compound  space group  functional  remark  result  measured
LuIn3O6  No. 206  r2SCAN  -  theoretical density 7.65 g cm⁻³; E_compound − E_competing phases 33 meV per atom; cohesive energy 5.18 eV/atom  -
Ba35GeO36  No. 156  r2SCAN  -  E_form -2.67 eV/atom  -
CsBeSi3P5  No. 15  r2SCAN+rVV10  -  E_form -0.45 eV/atom  -
Mg12Zn3TcTe16  No. 217  r2SCANh  the magnetic order is undecided  maximum magnetic moment on an individual atom 3.66 Bohr magnetons; magnetisation μ0M 0.06 T  -
Cu2Ni2TeO6  C2/m  r2SCAN+U  -  total magnetic moment per atom 0.00 μ_B/atom  -
Ruddlesden-Popper barium orthoplumbate  No. 139  r2SCAN  -  bulk modulus B 97 GPa  -
LaZn2AlSi  No. 44  r2SCAN+rVV10  -  E_form -0.51 eV/atom  -
(0001)-oriented Sc4AlN3 surface  No. 194  r2SCAN  -  surface energy per unit area 1.89 J/m2  -
MgHf4N5  No. 87  r2SCAN  -  theoretical bandgap 0.00 eV  -
(110)-oriented In3Al3SiS8 surface  No. 16  r2SCAN+rVV10  -  surface energy per unit area 0.27 J/m2  -
lanthanum copper oxide  No. 64  r2SCAN+U+rVV10  -  E_form -2.94 eV/atom  -
HgIn2Se4  Fd-3m  r2SCANh  -  total magnetic moment per atom 0.00 μ_B/atom  -
V19Te16  No. 6  r2SCAN+rVV10  -  theoretical density 6.47 g cm⁻³; E_compound − E_competing phases 36 meV per atom; cohesive energy 4.37 eV/atom; total DOS at the Fermi energy 0.14 per eV per atom  -
anticotunnite dimagnesium silicide  -  r2SCAN  -  bulk modulus B 60 GPa  Mg2Si (Fm-3m): bulk modulus 57 GPa
AgGaAl2P2S2  Pmc21  HSE06  -  theoretical bandgap 2.73 eV  -
Hf7TaN11  No. 8  a learned potential, on a structure that the potential relaxed and DFT didn't  -  MLIP-relaxed volume (no DFT relaxation) 14.49 A^3/atom; formation energy from a machine-learning potential on its own relaxed structure without DFT relaxation -1.537 eV/atom; MLIP energy above competing phases (MLIP-relaxed structure, no DFT relaxation) 150 meV per atom  -